First-principles data

Task: estimate the r2SCAN result for FeIr3(111) (space group Pm-3m).
Answer: specific surface energy 2.3 J/m²

Task: estimate the LDA result for the (21-30) surface of ScWSi (space group P-62m).
Answer: specific surface energy 2.4 J/m²

Task: estimate the r2SCAN result for TaNb2Si2(201) (space group P4/mbm).
Answer: specific surface energy 2.2 J/m²

Q: What does r2SCAN give for Ta2Mn3Ir(11-23) (space group R-3m)?
A: The specific surface energy is 2.5 J/m².

Q: What does r2SCAN give for ε-dititanium nitride(210)?
A: The specific surface energy is 2.4 J/m².

Q: What does r2SCAN give for the (112) surface of Ta3Os2 (space group I4/mmm)?
A: The specific surface energy is 2.6 J/m².

Task: estimate the r2SCAN result for the (105) surface of PrPd2As2 (space group I4/mmm).
Answer: specific surface energy 0.8 J/m²

Task: estimate the r2SCAN+rVV10 result for Cu2PdTe6(11-20) (space group P-31m).
Answer: specific surface energy 0.5 J/m²

Task: estimate the r2SCAN result for Be15GaSn16P32(121) (space group P-4).
Answer: specific surface energy 1.0 J/m²

Q: What does r2SCAN give for Cs2ZrAs2(100) (space group Ibam)?
A: The specific surface energy is 0.2 J/m².

Task: estimate the optB86b-vdW result for the (110) surface of Cu2Te3 (space group C2/m).
Answer: specific surface energy 0.5 J/m²

Q: What does r2SCAN give for the (11-1) surface of CaBi2O4 (space group C2/c)?
A: The specific surface energy is 0.4 J/m².

Task: estimate the PBEsol result for MgCu2-type ZrW2(100).
Answer: specific surface energy 3.4 J/m²

Q: What does r2SCAN give for Cu10Hg3Zn2Ge5S20(001) (space group C2) (remark: may be polar)?
A: The specific surface energy is 0.6 J/m².

Q: What does r2SCAN give for Ag16OsTa15O48(01-12) (space group R-3) (remark: may be polar)?
A: The specific surface energy is 1.3 J/m².

Q: What does r2SCAN+rVV10 give for the (132) surface of Cu2GaTe3 (space group Imm2)?
A: The specific surface energy is 0.6 J/m².

Q: What does r2SCAN give for KZn4Sb3O12(11-20) (space group R3)?
A: The specific surface energy is 1.2 J/m².

Q: What does PBEsol give for CeMgSn(210) (space group Pnma)?
A: The specific surface energy is 0.9 J/m².

Q: What does r2SCAN give for the (001) surface of MgSb4O8 (space group P1) (remark: may be polar)?
A: The specific surface energy is 0.2 J/m².

Q: What does r2SCAN+rVV10 give for the (1-10) surface of Cu2InAlSe2S2 (space group P1)?
A: The specific surface energy is 0.6 J/m².

Task: estimate the r2SCAN result for La7ScTi8Sb8O48(0001) (space group P312).
Answer: specific surface energy 1.2 J/m²

Q: What does r2SCAN give for TlAg15Ga16Se24S8(1-10) (space group P1)?
A: The specific surface energy is 0.4 J/m².

Task: estimate the r2SCAN+rVV10 result for AgCd2InSe4(101) (space group I-42m).
Answer: specific surface energy 0.5 J/m²

Q: What does r2SCAN give for Bi11AsF36(110) (space group C2) (remark: perhaps lowered by a distortion)?
A: The specific surface energy is 0.4 J/m².

Task: estimate the r2SCAN+rVV10 result for ordered Mg0.75Hg0.25Se(110) (space group P-43m).
Answer: specific surface energy 0.6 J/m²

Task: estimate the r2SCAN result for Ag2SiS3(100) (space group P2_1/c) (remark: perhaps lowered by a distortion).
Answer: specific surface energy 0.3 J/m²

Q: What does r2SCAN+U+rVV10 give for 2H-AuAlO2(10-10)?
A: The specific surface energy is 1.3 J/m².

Task: estimate the r2SCAN result for Zr2PtAl3(10-10) (space group P6_3/mmc).
Answer: specific surface energy 1.7 J/m²

Task: estimate the r2SCAN result for Mn8Si(010) (space group Fmm2).
Answer: specific surface energy 1.5 J/m²

Task: estimate the r2SCAN result for the (101) surface of MgIn2Te4 (space group I-4).
Answer: specific surface energy 0.4 J/m²

Q: What does r2SCAN give for ordered Sc0.5Al0.5N(130) (space group Pmc2_1)?
A: The specific surface energy is 1.9 J/m².

Task: estimate the r2SCAN result for PtSnSe(100) (space group P2_13).
Answer: specific surface energy 0.9 J/m²